| compound | symmetry | system | experiment | method | result |
|---|---|---|---|---|---|
| Pd3Fe | C2/m, #12 | with the lattice vectors of Ni3Fe | unstrained Pd3Fe (Cu3Au (L1_2) type, ordered, Pm-3m): ordered moment = 3 μB (for Fe, extrapolated to 0 K, neutron diffraction and magnetization) | DFT (PBE) | density of states within about 0.2 eV of the Fermi level 0.849 states/eV per atom; mean Fermi velocity 3.745 10⁵ m/s; spin polarisation near the Fermi level -32.45 %; largest spin moment on one atom 2.859 μB |
| Mo3ReS8 | P-6m2, #187 | (0001) biaxial strain, ε = +3% | - | HSE03 | magnetic moment 0.06 μB/atom |